First-principles data

| Crystal | Space group | System | Functional | Remark | Result |
|---|---|---|---|---|---|
| (101)-oriented Al$_3$Zr surface | I4/mmm, tetragonal | outer planes as cut: Zr/Al/Al/Al at depths of 0.0/0.5/1.0/1.5 Å, axes: 4.0 × 4.0 × 17.3 Å | r2SCAN+rVV10//rev-vdW-DF2 | not checked against measurements | surface energy (at mid-range chemical potentials) 2.4 J/m² |
| Nb | Im$\bar{3}$m, cubic | Ti_Nb at the unstable stacking fault along the 1/2[1$\bar{1}$1] slip path on (110) | RPBE on r2SCAN geometries | not checked against measurements | segregation energy (on the site nearest the fault plane, negative if bound) -0.106 eV |
| dissociation of adsorbed SiI$_2$OH into adsorbed SiIOH and adsorbed I on the Ru/Si-terminated (110) surface of CsCl-type RuSi | - | - | rev-vdW-DF2 | - | Si-I distance in the transition state (breaking bond) 3.34 Å; magnitude of the transition state's imaginary frequency (rigid slab) 27 cm-1; net Bader charge on the adsorbate in the transition state 0.10 e; zero-point correction to the forward barrier 0.00 eV |
| H-covered GaP(001)-2×2 | - | reaction InCH3(g) + H* → InH(CH3)* (insertion in a surface bond) at a surface P atom, one H on each dimer, 1.18 nm² cell | rev-vdW-DF2//r2SCAN+rVV10 | not checked against measurements | activation barrier (from the adsorbed state) 0.54 eV; transition-state energy (relative to the separated reactants) -0.03 eV; reverse barrier 0.98 eV; overall barrier (largest rise from any state to a later one) 0.54 eV |
| the gas-phase dissociation EtCHO → CH2CH2CHO + H | - | parent molecule: propanal | CCSD(T)//ωB97X-D3(BJ) | not checked against measurements | bond dissociation energy at 0 K 4.31 eV |
| otherwise clean Si0.75Ge0.25(001)-2×1 | - | reaction Cl* + H* → HCl(g) (recombinative desorption) at the two atoms of one dimer (Si-Cl and Si-H), 2.41 nm² cell | r2SCAN+rVV10 | one random arrangement of the alloy; the saddle may be that of another motion; the surface rearranged as it relaxed | zero-point correction to the activation barrier -0.05 eV |
| NNb | P$\bar{6}$m2, hexagonal | ruthenium in an interstitial position | RPBE on r2SCAN geometries | not checked against measurements | solution energy (against bulk Ru) 9.92 eV |
| a-InGaZnO (In:Ga:Zn = 1:1:2) | - | O atom (bonded to 1 In and 2 Zn at 1.91 to 2.14 Å), quenched, defect-free, sample ID 4 | r2SCAN with semicore states | such values missed their lab check; a learned potential made the glass | quadrupole coupling C_Q of ¹⁷O 2.81 MHz |
| wurtzite-structure AlN with 8.33% of its cation sites occupied by La | - | (0001) thin film under 0% biaxial strain, one quasirandom Al$_{44}$La$_4$N$_{48}$ supercell | r2SCAN+rVV10 | not checked against measurements | longitudinal sound speed along c at open circuit 9.78 km/s |
| O$_3$(a) → O$_2$(a) + O(a) on the Ir(111) surface with a preadsorbed oxygen density of 5.8 atoms/nm² | - | simulation cell of 1.03 nm² in the surface plane | harmonic transition-state theory on rev-vdW-DF2 | this method missed its lab check on clean surfaces' barriers; no saddle was found on the path | log10 of the backward rate constant in s⁻¹ (300 °C, per site at unit coverages) -1.4; log10 of the reaction probability per collision from the gas (300 °C, if the layer doesn't block it) 0.0 |
| 4H-SiC(0001) with single-bilayer steps and hydrogen passivation everywhere but the reaction site | - | reaction Cl* + H* → HCl(g) (recombinative desorption) at an atom of a step's edge and the lower terrace's nearest (C-Cl and Si-H), 2.62 nm² slab cell | transition-state theory on rev-vdW-DF2//r2SCAN+rVV10 | r2SCAN+rVV10 missed its lab check on barriers | log10 of the rate constant of crossing the barrier in s⁻¹ (1100 °C) 5.8; log10 of the rate constant of crossing the barrier in s⁻¹ (1350 °C) 7.1; log10 of the rate constant of crossing the barrier in s⁻¹ (1600 °C) 8.0 |
| fluorinated In$_2$O$_3$(111) surface of the bixbyite phase at a F coverage of 3.4 nm⁻² | - | reaction In* + F* + SiBr4(g) → InBr* + SiFBr3(g) at a top In atom (originally bonded to 3 O and 3 F), lateral cell area of 1.78 nm² | HSE06-D3(BJ)//r2SCAN+rVV10 | not checked against measurements | reaction energy of the ligand's uptake -1.22 eV |
| gaseous GeF2Cl2⁺ | - | doublet, cation of: dichlorodifluorogermane | ωB97X-D3(BJ) | - | zero-point energy 0.207 eV; lowest harmonic wavenumber 124 cm-1; highest harmonic wavenumber 857 cm-1 |
| low-density amorphous InGaZnO$_4$ (5.53 g/cm³) | - | In atom (with a share of the trapped electrons; neighbours O at 2.08, 2.12, 2.13 and 2.22 Å; nearest metal In at 2.88 Å; 3.37 Å from the defect) at interstitial H (charge -1; as a hydroxyl; nearest metals In at 2.5 Å, Ga at 2.5 Å, Ga at 2.6 Å, Zn at 2.6 Å and In at 3.1 Å) | DFT-r2SCAN | not checked against measurements; a learned potential made the glass; metals trap two of the electrons, and in HSE06 such forms are almost never as stable as charge +1; includes a lasting rearrangement of the glass; without the cell's charged background, about 0.2 eV higher per unit of positive charge; with the core hole its sign may differ | initial-state In 1s binding-energy shift (relative to its element's mean in the defect-free film) 0.16 eV; initial-state In 1s binding-energy shift (relative to the same atom without the defect) 0.33 eV |
| CuCl$_2$ bulk phase | C2/m | etch reaction CuCl2(s) + DME(g) → CuCl2(DME)(g) (DME = 1,2-dimethoxyethane) | HSE06-D3(BJ)//r2SCAN+rVV10 | only r2SCAN+rVV10 has a lab check's verdict | overall reaction energy per atom removed 0.98 eV |
| amorphous form of Ga$_2$O$_3$ | - | O atom (bonded to 3 Ga; 2.72 Å from the defect) at interstitial H (charge -1; as H on metal; nearest metals Ga at 1.5 Å, Ga at 3.0 Å, Ga at 3.1 Å, Ga at 3.1 Å and Ga at 3.2 Å) | HSE06 on r2SCAN geometries | such values missed their lab check; a learned potential made the glass; usually not the lowest form at this charge | quadrupole coupling C_Q of ¹⁷O 4.74 MHz |